DFT results

InGaZnO₄ [#10], Ag atom occupying a Ga lattice site, Ga and Zn ordered in rows, charge +1, spin 1/2, about Cs symmetry, nucleus: Zn with 4 O at 1.95 to 1.99 Å, 1.99 Å from the atom with the most spin, mean of 2 alike; HSE (remark: the isotropic part lacks core polarization); a_iso(⁶⁷Zn): -14.1 MHz; ⁶⁷Zn anisotropic hyperfine constant b (A∥ = a + 2b): 2.16 MHz
diamond cubic Si [#227], Zn-vacancy complex, charge -2, spin 1, about C3v symmetry, nucleus: Zn with 3 Si at 2.38 Å, part of the defect, 3.58 Å from the atom with the most spin; PBEsol on HSE06 geometries (remark: the isotropic part lacks core polarization); a_iso(⁶⁷Zn): -3.52 MHz; ⁶⁷Zn anisotropic hyperfine constant b (A∥ = a + 2b): -0.85 MHz
wurtzite ZnO [#186], Cu atom occupying a Zn lattice site, charge +1, spin 1, about C1 symmetry, nucleus: Zn with 4 O at 1.95 to 2.04 Å, 3.21 Å from the atom with the most spin; HSE (remark: the isotropic part lacks core polarization); a_iso(⁶⁷Zn): -3.44 MHz; ⁶⁷Zn anisotropic hyperfine constant b (A∥ = a + 2b): 0.53 MHz
4H-SiC [P63mc], Zn on Si's site, 4H polytype, charge 0, spin 1, on the hexagonal site of Si, about Cs symmetry, nucleus: Zn with 4 C at 1.96 to 2.12 Å, part of the defect, 2.12 Å from the atom with the most spin; HSE (remark: the isotropic part lacks core polarization); a_iso(⁶⁷Zn): -44.1 MHz; ⁶⁷Zn anisotropic hyperfine constant b (A∥ = a + 2b): -5.96 MHz